With PBEsol, we obtain for layered lithium nickelate (R-3m) a cell volume per atom of 8 Å3/atom.